Computed values

- monoclinic HfO2, V_O–N_O pair, charge +3, on the O site with 3 Hf at 2.04 to 2.14 Å, atom: Hf with 5 O at 2.06 to 2.16 Å and 1 N at 2.15 Å, 2.2 Å from the defect: HSE06 ΔSCF on r2SCAN geometries (remark: such values missed their lab check, which had only other elements; the frozen core may make Hf's shifts 10 to 20% too large) core-level Hf 4f binding-energy shift (relative to the perfect crystal) 0.51 eV